1. orthorhombic MnBi<sub>12</sub>O<sub>20</sub> (110) surface in I222, orthorhombic, slab: large: the study of adsorption in HSE06+D4 (starting from r2SCAN's structures) adsorption energy of NH3 by HSE06+D4 -0.70 eV
2. monoclinic FeGaO<sub>3</sub> (gallium ferrite) in C2/m, monoclinic, (100)-oriented surface, slab: large: the study of adsorption in HSE06+D4 (starting from r2SCAN's structures) adsorption energy of NH3 by HSE06+D4 -0.83 eV